Simulation summary

[HSE06] YGaSi₂ [P4/mmm, tetragonal], on the lattice of YGaAl2: theoretical VBM–CBM gap = 0.00 eV
[PET-MAD-S 1.6 (machine-learned potential)] HfTi₃C₂N₂ [Pmmm, orthorhombic] (remark: without LO-TO splitting): maximum zone-center phonon frequency (no LO-TO splitting) = 685 cm⁻¹
[SevenNet-l3i5 (machine-learned potential)] Mg₆La₄LiAg [Fmm2, orthorhombic]: softest optical mode frequency at q = 0 (negative if unstable) = -144.8 cm⁻¹
[optB86b-vdW] LaZnSi [P6₃/mmc, hexagonal]: E_form = -0.67 eV per atom
[BEEF-vdW] TaMo₂ [P4/mmm, tetragonal]: density of states within about 0.4 eV of the Fermi energy = 0.575 states/eV per atom
[PBEsol] V4PdZn [P4/mmm], on the lattice of V4NiZn: density of states within about 0.2 eV of the Fermi energy = 0.956 states/eV per atom
[rSCAN] HfPtSi [Imm2, orthorhombic]: density of states within about 0.2 eV of the Fermi energy = 0.496 states/eV per atom
[r2SCAN] Rb₂Li₂SnO₄ [C2/m, monoclinic]: volume per atom = 13.6 Å³/atom